First-principles data

| Crystal | System | Theory | Remark | Result |
|---|---|---|---|---|
| bare ruthenium(0001) | dicarbonyl(methylcyclopentadienyl)(nitrosyl)molybdenum adsorbed, 1.01 nm² cell, gas at 10 Pa | transition-state theory on r2SCAN+rVV10 | - | log10 of the equilibrium fractional coverage by the intact molecule, ignoring reactions (250 °C) 0.0 |
| amorphous SiO2 with 4.1 OH per nm² | (cyclopentadienyl)indium adsorbed, 1.45 nm² cell, gas at 10 Pa | transition-state theory on optB88-vdW//r2SCAN+rVV10 | not checked against measurements; one patch of a glass that a learned potential made; the reference surface relaxed to a lower form; the slab has a lower form | log10 of the equilibrium fractional coverage by the intact molecule, ignoring reactions (250 °C) -3.0 |
| amorphous Si3N4, surface groups: 4.3 NH2/nm² + 4.3 NH/nm² | HfCl4 adsorbed on a full inhibitor layer of pivalic acid (bound by tBuCOOH + NH2* → C5H9O2* + NH3; 3.4 per nm²), 1.16 nm² cell, gas at 10 Pa | transition-state theory on optB88-vdW//r2SCAN+rVV10 | not checked against measurements; one patch of a glass that a learned potential made; the slab has a lower form; with estimated vibrations | log10 of the equilibrium fractional coverage by the intact molecule, ignoring reactions (250 °C) -8.6 |
| bare tungsten(110) | WCl5 adsorbed on a full inhibitor layer of bis(dimethylamino)dimethylsilane (bound by SiMe2(NMe2)2 → SiC4H12N* + C2H6N*; 1.3 per nm²), less one molecule per cell,, 1.48 nm² cell, gas at 10 Pa | transition-state theory on rev-vdW-DF2//r2SCAN+rVV10 | not checked against measurements; with estimated vibrations | log10 of the equilibrium fractional coverage by the intact molecule, ignoring reactions (400 °C) 0.0 |